{"formula": "Al", "sg": "Fm-3m", "case": "interstitial Br, under 1 bar each of HBr and H2, if no compound forms", "xc": "r2SCAN+rVV10 on rescaled r2SCAN geometries", "remark": "not checked against measurements; the small cell strains the interstitial, raising its energy", "log10 of the solubility in Br atoms per host atom (100 °C)": -76.2, "log10 of the solubility in Br atoms per host atom (400 °C)": -44.4, "log10 of the solubility in Br atoms per host atom (800 °C)": -29.6}
{"formula": "the reaction Ir(acac)3* → Ir(acac)2* + acac* on Ir(211) precovered with 5.5 H per nm²", "case": "1.82 nm² cell, acac: acetylacetonate", "xc": "optB88-vdW//rev-vdW-DF2", "remark": "the same calculation in rev-vdW-DF2 missed its lab check on clean surfaces' barriers; DFT didn't follow the whole path; the clean surface's value is doubtful; it binds differently on the clean surface", "energy of the transition state less that on the clean surface, both relative to the gas [eV]": 1.32}
{"formula": "TiN", "sg": "Fm-3m", "case": "dissolved Os, rich limits set by the pure elements or spontaneous vacancies, ignoring other compounds", "xc": "PBEsol on r2SCAN geometries", "remark": "the same calculation in r2SCAN missed its lab check", "equilibrium activation energy of diffusion by Ti vacancies, from its most stable site (Ti-rich) [eV]": 5.97, "equilibrium activation energy of diffusion by N vacancies, from its most stable site (Ti-rich) [eV]": 4.53, "equilibrium activation energy of diffusion by Ti vacancies, from its most stable site (N-rich) [eV]": 3.43, "equilibrium activation energy of diffusion by N vacancies, from its most stable site (N-rich) [eV]": 12.15}
{"formula": "atomic N adsorbed on zinc-blende ZnS(110), with one H2S for each top Zn, a third of them split into SH and H", "case": "θ = 0.82 nm⁻²", "xc": "r2SCAN+rVV10", "remark": "the surface is metastable, as it has a lower form; at best metastable, as a reacted form is lower in r2SCAN+rVV10", "net Bader charge on the adsorbate [e]": -1.28, "vacuum level shift on adsorption [eV]": 0.11, "magnitude of the adsorbate's Hirshfeld spin moment [μB]": 0.57}
{"formula": "baddeleyite-type HfO2", "case": "boron substituting for hafnium, charge state +3, B relaxed off-center, resembling an interstitial–vacancy pair", "xc": "HSE", "distance from B to O (the 7th nearest O among the neighbors of B and of its starting site) [Å]": 3.28, "stretching force constant between B and O (the 7th nearest O among the neighbors of B and of its starting site) [eV/Å²]": -0.7}
{"formula": "initially bare Ru(10-10), after adsorbing 17.4 S per nm²", "case": "0.92 nm² cell", "xc": "r2SCAN+rVV10", "remark": "a rebuilt layer, which a real surface needn't reach; r2SCAN+rVV10's magnetism here may be an artefact", "number of broken back bonds in the cell": 31}
{"formula": "sublimation 1/2 In2(C8H18As)2(Et)4(s) → InAsC12H28(g) (C8H18As has SMILES CC(C)(C)[As-]C(C)(C)C)", "case": "crystal of discrete molecules packed in P2/c, 2 f.u. in the primitive cell", "xc": "PBE0-D4//rev-vdW-DF2", "remark": "the same calculation in rev-vdW-DF2 missed its lab check on differences between like compounds", "sublimation enthalpy at 298 K [kJ/mol]": 159.3}
{"formula": "TiSi2", "sg": "Fddd", "case": "random distribution of Cr on the Ti sublattice, 11.9 per 100 lattice sites, i.e. 36% of the Ti sublattice, ferromagnetic initialization", "xc": "GGA-PBEsol", "shortest distance from Cr to the nearest Cr [Å]": 3.06, "shortest distance from Cr to the nearest Ti [Å]": 3.06, "shortest distance from Cr to the nearest Si [Å]": 2.42, "shortest distance from Ti to the nearest Ti [Å]": 3.02, "shortest distance from Ti to the nearest Si [Å]": 2.46, "shortest distance from Si to the nearest Si [Å]": 2.44}
{"formula": "a-Si3N4 with F and NH after structural rearrangement", "case": "one impact of a neutral 25 eV Cl atom, along the normal, straight-in line passing 1.77 Å from H (z = +0.7 Å) and 1.30 Å from N (z = 0), z from the top, slab at 0 K, when the projectile feels its largest force", "xc": "RPBE on r2SCAN geometries", "remark": "not checked against measurements; one trajectory, not a mean; a learned potential made the glass", "potential energy (relative to the slab at rest and the projectile far away) [eV]": 11.01}
{"formula": "interstitial hydrogen close to the interface between Al2O3 and Al0.25Ga0.75N(0001)", "case": "5.1 Å inside the amorphous Al2O3 from interface 1, where it meets the Ga face (0001) of Al0.25Ga0.75N, charge +1 geometry bonded to 1 O, charge -1 geometry bonded to 2 Al", "xc": "TASK", "remark": "one site in one model; its depth differs with its charge; the same calculation in HSE06 missed its lab check", "transition level above valence band of Al0.25Ga0.75N (+1/-1) [eV]": 2.67}
{"formula": "cadmoselite (CdSe)", "case": "gold interstitial, under the most favourable growth conditions for the dopant, Δμ_Au = 0 eV relative to the elemental phase", "xc": "r2SCAN+rVV10 with HSE06 band edges", "remark": "a lower state may be missing; the defect may not keep this charge in a larger cell; not checked against measurements", "formation energy with Fermi level at valence band top (charge +2) [eV]": 0.81}
{"formula": "zinc-blende GaP", "sg": "F-43m", "case": "Cu on Ga's site, charge -1, spin 1/2, about C1 symmetry, nucleus: Cu with 4 P at 2.29 to 2.30 Å, part of the defect and with the most spin", "xc": "PBEsol on HSE06 geometries", "remark": "transition-metal guests' couplings missed their lab check; the orbital term is left out, and may be large", "axial ⁶³Cu hyperfine coupling b (A∥ = a + 2b) [MHz]": -55.9}
{"formula": "AlN", "case": "calcium–sulfur complex (Ca_{Al}–S_{N}), +1 charge state, S = 1/2, symmetry close to Cs", "xc": "DD-PBE0 on HSE06 geometries", "net spin on all the Al atoms [electrons]": -0.01, "net spin on all the Ca atoms [electrons]": 0.05, "net spin on all the N atoms [electrons]": 0.96, "net spin on all the S atoms [electrons]": 0.00}
{"formula": "HfC", "sg": "Fm-3m", "case": "Fe_{i} diffusion", "xc": "r²SCAN", "remark": "not checked against measurements", "migration barrier (in all three dimensions) [eV]": 1.29, "solution energy at the highest saddle (against bulk Fe) [eV]": 7.52}
{"formula": "monoclinic ZrO2, space group P21/c, with Si on 3.12% and Ce on 3.12% of cation sites", "case": "unstressed, disorder represented by a single Zr30SiCeO64 quasirandom cell", "xc": "GGA-PBEsol", "remark": "not checked against measurements", "shortest edge of the pseudocubic cell [Å]": 5.158, "middle edge of the pseudocubic cell [Å]": 5.183, "longest edge of the pseudocubic cell [Å]": 5.341}
{"formula": "the aqueous cleavage of the Si-Si bond of SiF2-Si on an edge of a ten-atom cage cut from silicon and capped with H, as on a (100) face (a cluster model of silicon) by HF with H3O⁺", "case": "3 further explicit waters, etchant at 1 mol/L, its parts already together, associative path", "xc": "ωB97M-V/SMD//B3LYP-D4", "remark": "this method missed its lab check; no saddle was found, so a constrained structure stands in for it", "electronic energy of the second transition state relative to the separated reactants (Si-Si breaks) [kJ/mol]": 20.6}
{"formula": "cubic BN (F-43m) with Ge on 3.12% of the B sites (2.7×10²¹ cm⁻³)", "case": "periodic array of neutral dopants, at the undoped r2SCAN lattice, no spin-orbit coupling", "xc": "r²SCAN", "remark": "not checked against measurements", "band velocity relative to the undoped band's (corrected for the array's band folding, at the Fermi surface)": 0.98, "spectral weight kept by the unfolded band (at the Fermi surface) [%]": 96, "share of the band on Ge (at the Fermi surface) [%]": 9.8, "share of the band on the replaced atom before doping (at the Fermi surface) [%]": 1.9}
{"formula": "non-crystalline In–Ga–Zn oxide with [In]:[Ga]:[Zn] = 2:3:1", "case": "Ga atom (bonded to 5 O; 3.94 Å from the defect) at an O vacancy (charge 0; the missing O was bonded to 1 In, 1 Ga and 1 Zn; nearest metals In at 1.8 Å, Ga at 2.0 Å, Zn at 2.2 Å, In at 3.3 Å and In at 3.5 Å)", "xc": "r²SCAN", "remark": "not checked against measurements; a learned potential made the glass; includes a lasting rearrangement of the glass; with the core hole its sign may differ", "initial-state Ga 1s binding-energy shift (relative to its element's mean in the defect-free film) [eV]": -0.22, "initial-state Ga 1s binding-energy shift (relative to the same atom without the defect) [eV]": 0.06}
{"formula": "Si", "sg": "Fd-3m", "case": "F interstitial at the 90° Shockley partial dislocation, Burgers vector 1/6⟨112⟩, line along ⟨110⟩, glide plane (111), core structure: glide set, with the single-period reconstruction, one defect per 15.4 Å of line", "xc": "r²SCAN", "remark": "not checked against measurements", "transition level above the bulk valence band (+1/-1, at the core) [eV]": 0.47, "transition level above the bulk valence band (+1/-1, in the bulk) [eV]": 0.56}
{"formula": "alpha-cristobalite SiO2 (101) surface carrying 4.9 × 10¹⁴ single silanols/cm²", "case": "band of the O-H stretch of weakly hydrogen-bonded OH bonded to Si (the higher in wavenumber of 2 such; one mode per cell) at the reacting site before the step Hf-O-H* + TiCl4 → Hf-O-TiCl3* + HCl (earlier: HfCl4 binds at O-H and loses Cl as HCl, then H2O replaces the grafted group's Cl with OH, releasing HCl (three times)), cell covering 1.6 square nanometres", "xc": "rev-vdW-DF2", "remark": "not checked against measurements", "infrared intensity (per cell, field normal to the surface) [km/mol]": 2.8}
{"formula": "amorphous In-Zn oxide (In:Zn = 1:1)", "case": "O atom (bonded to 2 In and 1 Zn; to 3 In and 1 Zn without the defect; 2.42 Å from the defect) at an O vacancy (charge +2; the missing O was bonded to 3 In and 1 Zn; nearest metals In at 2.0 Å, Zn at 2.2 Å, In at 2.4 Å, In at 2.5 Å and In at 3.5 Å)", "xc": "HSE06 on r2SCAN geometries", "remark": "such values missed their lab check; a learned potential made the glass", "quadrupole coupling C_Q of ¹⁷O [MHz]": 4.63}
{"formula": "bixbyite In2O3", "case": "tin–vacancy complex (Sn_{In}–V_{O}), In site with 6 O ligands, mean bond length 2.19 Å, net spin moment 1 μB when the charge is +2 and 0 μB when it is +1", "xc": "HSE", "remark": "one charge is never the lowest (negative U); the pair isn't bound at some charges", "transition level above valence band (+2/+1) [eV]": 2.05, "transition level below conduction band (+2/+1) [eV]": 0.56}
{"formula": "monoclinic ZrO2", "sg": "P2_1/c", "case": "arsenic substituting for oxygen, O site with 3 Zr ligands, mean bond length 2.09 Å, net spin moment 1 μB when the charge is 0 and 0 μB when it is -1", "xc": "HISS", "remark": "it has rearranged away from the named sites; one charge is never the lowest (negative U); the host also self-traps holes; such values missed their lab check", "vertical emission energy if radiative (hole capture at charge -1) [eV]": 3.04, "vertical photoionization energy (hole release from charge 0) [eV]": 4.95}
{"formula": "yttrium interstitial in amorphous Ru70Ta30", "case": "relaxation started from the biggest holes in the network, averaged over sites", "xc": "RPBE on r2SCAN geometries", "remark": "the same calculation in r2SCAN missed its lab check; a learned potential made the glass; single hops understate the barrier to diffusion", "barrier of the easiest single hop [eV]": 1.77}
{"formula": "Al(CH3CH(CH2)CH3)2Br adsorbed on Al-terminated D0₂₃-ZrAl3(110)", "xc": "RPBE//rev-vdW-DF2", "remark": "the same calculation in rev-vdW-DF2 missed its lab check; some starts fell apart, so it may be short-lived", "adsorption energy (negative if bound) [eV]": -0.21, "formation energy (against Al(s), HBr(g), CH4(g) and H2(g)) [eV]": 5.03}
{"formula": "HfZrO4", "sg": "Pc", "case": "tantalum–vacancy complex (Ta_{Hf}–V_{O}), polar orthorhombic phase, Hf and Zr in alternate (001) planes, charge +1, on the O site with 2 Hf at 2.13 to 2.25 Å and 2 Zr at 2.13 to 2.26 Å, atom: Ta with 6 O at 1.93 to 2.19 Å, part of the defect", "xc": "r²SCAN", "Bader charge of Ta (ground state) [e]": 2.22}
{"formula": "anatase TiO2(001) hydroxylated to 4.7 terminal OH groups/nm²", "case": "surface Ti atom (bonded to 6 O; 1.4 Å below the adsorbate-free surface's top heavy atom) beside the adsorbed product of the step O-H* + Ti(OEt)4 → O-Ti(OEt)3* + EtOH, θ = 0.78 nm⁻²", "xc": "r2SCAN ΔSCF on r2SCAN+rVV10 geometries", "remark": "its lab check passed, but had no case like this; the real surface's full reconstruction is left out; its calibration, in a metal, may not carry over; the product may have lower forms; less sure for a transition metal in a compound", "core-level Ti 2p3/2 binding energy (from the vacuum level of the adsorbate-free surface, calibrated to one measured line) [eV]": 463.11}
{"formula": "(0001)-cut slab of B4 (wurtzite, P63mc) ZnO with 10 cationic layers and vacuum on both sides", "case": "2 × 2 in-plane supercell, 1 O²⁻ added at the face P points toward and 1 removed at the opposite face, per 36 Å²", "xc": "r2SCAN+rVV10", "remark": "not checked against measurements; the relaxation didn't fully converge", "spacing between cation layers 7 and 8 (counted from the polarization's positive face) [Å]": 2.608, "spacing between cation layers 8 and 9 (counted from the polarization's positive face) [Å]": 2.606, "spacing between cation layers 9 and 10 (counted from the polarization's positive face) [Å]": 2.604}
{"formula": "gaseous CoI(CO)3", "xc": "ωB97X-D3(BJ)", "dipole moment [D]": 4.57}
{"formula": "non-crystalline In-Ga oxide of metal composition In:Ga = 1:2", "case": "O atom (bonded to 3 Ga; 2.87 Å from the defect) at an O vacancy holding one H (charge +1; as H on metal; the missing O was bonded to 1 In and 3 Ga; nearest metals Ga at 1.9 Å, Ga at 1.9 Å, Ga at 2.2 Å, In at 2.3 Å and Ga at 3.4 Å)", "xc": "r²SCAN", "remark": "not checked against measurements; a learned potential made the glass; without the cell's charged background, about 0.2 eV higher per unit of positive charge; with the core hole its sign may differ", "initial-state O 1s binding-energy shift (relative to its element's mean in the defect-free film) [eV]": -0.36, "initial-state O 1s binding-energy shift (relative to the same atom without the defect) [eV]": 0.01}
{"formula": "HfO2/SiO2 on Si(001)", "case": "Si dangling bond (backed by two Si and one O) (charge 0; spin moment 1 μB; 0.6 Å into the Si from the Si/SiO2 interface at the channel's upper face; nearest its centre are Si at 0.0 Å, O at 1.7 Å and Si at 2.3 Å) in a stack", "xc": "PBEsol on HSE06 geometries", "remark": "atoms' shifts narrowly missed their lab check; one small model of the interface", "initial-state Si 2p binding-energy shift caused by the defect (mean over 3 atoms 3.6 Å from the defect's centre) [eV]": 0.03, "initial-state Si 2p binding-energy shift caused by the defect (one atom 3.7 Å from the defect's centre) [eV]": -0.01, "initial-state Si 2p binding-energy shift caused by the defect (one atom 3.8 Å from the defect's centre) [eV]": -0.02, "initial-state O 1s binding-energy shift caused by the defect (one atom 3.8 Å from the defect's centre) [eV]": -0.01, "initial-state Si 2p binding-energy shift caused by the defect (mean over 2 atoms 3.9 Å from the defect's centre) [eV]": 0.01, "initial-state O 1s binding-energy shift caused by the defect (one atom 4.0 Å from the defect's centre) [eV]": 0.00}
{"formula": "gaseous CoI2", "case": "name: cobalt diiodide", "xc": "G0W0@ωB97X-D3(BJ)//ωB97X-D3(BJ)", "remark": "not checked against measurements", "binding energy of occupied level 13 (counted from the highest, with levels of like energy grouped) [eV]": 21.1, "binding energy of occupied level 14 (counted from the highest, with levels of like energy grouped) [eV]": 21.2, "binding energy of occupied level 15 (counted from the highest, with levels of like energy grouped) [eV]": 21.4}